(010)-oriented Cs3Au7 surface (space group #65) by r2SCAN+rVV10 => work function Φ 3.30 eV
BaBe8As2P4 (space group I-4m2), (001) surface by r2SCAN+rVV10 => work function Φ 2.02 eV
(211)-oriented AgIn surface (space group #221) by r2SCAN+rVV10 => work function Φ 4.31 eV
NaSc3S4 (space group R-3m), (01-15) surface by DFT (r2SCAN) => work function Φ 2.87 eV
Ba3MgAu3 (space group C2/m), (201) surface by DFT (r2SCAN) => work function Φ 2.33 eV
(112)-oriented Zr2CoGa8 surface (space group #123), without spin polarization by DFT (r2SCAN) => work function Φ 4.25 eV
(021)-oriented ScTiB4 surface (space group #47) by DFT (r2SCAN) => work function Φ 4.12 eV
(10-14)-oriented Zr2N surface (space group #166) by r2SCAN+rVV10 => work function Φ 3.48 eV